Calculated properties

Compound & Space group & System & Functional & Remark & Result & expt. \\
\hline
rhombohedral Mn$_{4}$C$_{3}$O & R$\bar{3}$m, rhombohedral & - & HSE & - & density of states N(E) averaged over approximately E$_{F}$ ± 0.2 eV 0.263 states/eV per atom; degree of spin polarisation around E$_{F}$ 67.62 %; maximum local spin moment 3.707 Bohr magnetons & - \\
orthorhombic TiGa$_{2}$ & Cmmm, orthorhombic & +2.4% uniaxial strain along [010], other dimensions held & AM05 & - & density of states N(E) averaged over approximately E$_{F}$ ± 0.2 eV 0.437 states/eV per atom & - \\
orthorhombic MnFe$_{3}$C$_{4}$ & Pmm2, orthorhombic & - & mBEEF & - & density of states N(E) averaged over approximately E$_{F}$ ± 0.2 eV 0.524 states/eV per atom & - \\
cubic Laves phase LaAl2 & Fd-3m & - & HISS & - & density of states N(E) averaged over approximately E$_{F}$ ± 0.2 eV 0.519 states/eV per atom; G$_{Hill}$ 52.00 GPa; Hill Young's modulus E$_{H}$ 125.6 GPa; elastic constant C$_{11}$ 156.0 GPa; elastic constant C$_{12}$ 29.35 GPa; elastic constant C$_{44}$ 45.57 GPa & C11 144 GPa \\
Co4CdIn3 & P4/mmm & on the lattice of Co4ZnIn3 & OFR2 & - & density of states N(E) averaged over approximately E$_{F}$ ± 0.2 eV 0.560 states/eV per atom & - \\
Mn5Ga & Cmmm & - & r²SCAN & doubtful & density of states N(E) averaged over approximately E$_{F}$ ± 0.2 eV 0.841 states/eV per atom; degree of spin polarisation around E$_{F}$ 24.16 %; maximum local spin moment 3.105 Bohr magnetons & - \\
ReMo$_2$WS$_8$ & - & two-dimensional (2D) nanosheet, uniaxial strain ε$_{xx}$ = +1%, x ∥ shortest lattice vector & r²SCAN & - & density of states N(E) averaged over approximately E$_{F}$ ± 0.2 eV 0.246 states/eV per atom; strain energy 0.844 meV per atom; σ$_{2D}$ (uniaxial, tensile positive) 1.087 N/m & - \\
monoclinic Cs$_{2}$N$_{2}$F & C2/m, monoclinic & - & r²SCAN & - & density of states N(E) averaged over approximately E$_{F}$ ± 0.2 eV 0.492 states/eV per atom & - \\